With r2SCAN, we obtain for Ni3Al9Si (space group P63/mmc) a DOS at EF of 0.36 per eV per atom.

Calculations on monoclinic FeAs4 (space group C2/c, #15) with r²SCAN shifted to the HSE06 gap yield a n(0) of 4.05, an electronic dielectric constant of 16.4, a refractive index n (λ = 589 nm) of 4.91, a long-wavelength birefringence of 0.180, a Δn at 589 nm of 0.062 and a lowest photon energy with direct absorption coefficient α_dir ≥ 1 μm⁻¹ of 1.64 eV.